{"compound": "CdIn2S4", "space_group": "Imma", "system": "neutral In vacancy", "method": "r²SCAN", "net magnetic moment of the vacancy supercell relative to the pristine supercell [Bohr magnetons]": 0.00}
{"compound": "RbHf2N3", "space_group": "I4/mmm", "system": "neutral N vacancy", "method": "r²SCAN", "net magnetic moment of the vacancy supercell relative to the pristine supercell [Bohr magnetons]": 0.00}